DFT results

alpha-Al2O3 (space group R-3c), F on O's site next to F on O's site, in its lowest form at each charge / HSE06 (remark: not checked against measurements) / formation energy change ΔE_form of the defect in charge state 0 for a -1.5% hydrostatic change in cell volume: 253 meV / formation energy change ΔE_form of the defect in charge state 0 for a +1.5% hydrostatic change in cell volume: -257 meV / formation enthalpy change of the defect in charge state 0 with -2% equibiaxial strain in the (001) plane: 687 meV / formation enthalpy change of the defect in charge state 0 with +2% equibiaxial strain in the (001) plane: -780 meV / strain-induced shift in formation energy for the lowest-energy defect orientation, uniaxial stress along [100], -1% strain, q = 0: 72 meV / strain-induced shift in formation energy for the lowest-energy defect orientation, uniaxial stress along [100], +1% strain, q = 0: -163 meV